Calculated properties

CaMg2Sb2 [P-3m1], gap: HSE06, wavelength: 365, period: 100, width: 30, height: 150 by an index that was given by hand (remark: a lower bound, with an index that was given by hand) => wire-grid extinction ratio at 365 nm 67.6 dB
Nb3MoN4 [#187] by Meep, on r2SCAN => wire-grid extinction ratio at 365 nm 53.3 dB, wire-grid transmittance at 365 nm 59 %